Computed values

Compound & Case & Method & Remark & Core-level O 1s binding energy (from the vacuum level of the adsorbate-free surface, calibrated to one measured line) [eV] & Core-level O 1s binding-energy shift (relative to the substrate's own line) [eV] \\
\hline
amorphous SiO2 bearing 4.1 OH groups per square nanometer & surface O atom (bonded to Si, and to Si of the adsorbate; 0.3 Å below the adsorbate-free surface's top heavy atom; one of 2 alike) beside the adsorbed product of the step O-H* + O-SiCl3* → (O)2SiCl2* + HCl (earlier: SiCl4 binds at O-H and loses Cl as HCl), adsorbed at a surface density of 0.69 × 10¹⁴ per cm² & HSE06 ΔSCF on r2SCAN+rVV10 geometries & its lab check passed, but had no case like this; one small patch, and a learned potential made the glass; the surface is metastable, as it has a lower form; the product may have lower forms & 538.54 & 0.37 \\